Calculations on Ni₃SiW₂ Laves phase (-1% strain applied along the [0001] axis) with SevenNet-l3i5 (machine-learned potential) yield a mean atomic volume of 12.2 Å³ per atom. With HSE06@PBE, we obtain for rhombohedral Na₂NbO₆Ta [R3] a calculated lowest direct band-gap energy E_dir of 4.561 eV. With PET-MAD-S 1.6 (machine-learned potential), we obtain for orthorhombic HfPb₃S₉Ti₂ [Cmmm] a mean atomic volume of 23.1 Å³ per atom. Calculations on monoclinic AlIn₂N₄Sc [Pm] (+1% (100) biaxial strain) with revTPSS yield a calculated bandgap of 0.89 eV. Calculations on MgCuPCl [Pmm2] (at 6 GPa) with PET-OMAD-S (machine-learned potential) yield a mean atomic volume of 18.5 Å³ per atom. With DFT (LDA), we obtain for a two-dimensional structure of iron selenide (remark: doubtful; without LO-TO splitting) a highest Γ-point phonon frequency of 359 cm-1. Calculations on monoclinic Al₆N₅P [Cm] with DFT (r2SCAN) yield a mean atomic volume of 11.7 Å³ per atom. With revPBE, we obtain for orthorhombic CoGeNi₅Si₂ [Amm2] (remark: doubtful: it includes the strain energy of another functional's geometry) a formation energy from the elements of -0.35 eV per atom. Calculations on trigonal N₂VZr [P-3m1] (-4.5% (0001) biaxial strain) with DFT (PBEsol) yield a lattice parameter a of 2.804 angstrom, a c lattice constant of 5.671 angstrom, a D_calc of 7.316 g/cm³, an average nearest-neighbor distance of 2.094 angstrom, a minimum first-shell distance around V of 2.031 angstrom and a longest V–neighbour distance in the first coordination sphere of 2.031 angstrom. Calculations on cubic MnO₈Pd₆ [Fm-3m] with DFT (PBE) yield a net magnetization of 0.19 μ_B/atom. With AM05, we obtain for SrRuNO2 [P4/mmm] (remark: doubtful) a mean atomic volume of 12.1 Å³ per atom. Calculations on rhombohedral MgO₆Si₂Zn [R3] (+1.5% (10-10) biaxial strain) with DFT (PBEsol) yield a mean atomic volume of 9.1 Å³ per atom. With PET-OMat-S (machine-learned potential), we obtain for cubic I₆Na₂Pd [Fm-3m] a mean atomic volume of 38.3 Å³ per atom. When Hf0.5Ti0.5O2 (Pbcn) at ambient pressure is measured, the density is 7.21 g/cm³. With DFT (PBEsol), we obtain for orthorhombic ordered Hf₀.₅Ti₀.₅O₂ [Pmmn] (pressure: 2 GPa) a lattice parameter a of 3.441 angstrom, a b-axis length of 3.476 angstrom, a c lattice constant of 10.16 angstrom, a D_calc of 7.931 g/cm³, an average nearest-neighbor distance of 1.974 angstrom and a minimum first-shell distance around O of 1.937 angstrom. Calculations on hexagonal titanium monosulfide [P6₃/mmc] with DFT (PBEsol) yield a N(E) within ~0.2 eV of EF of 0.568 states/eV per atom. Calculations on trigonal ordered Ta₀.₃₇₅Nb₀.₆₂₅C [P3m1] (at the lattice parameters of Ta₃Nb₅N₈) with DFT (r2SCAN) yield an average nearest-neighbor distance of 2.229 angstrom and a C-site bond length averaged over the 6 nearest neighbours of 2.230 angstrom.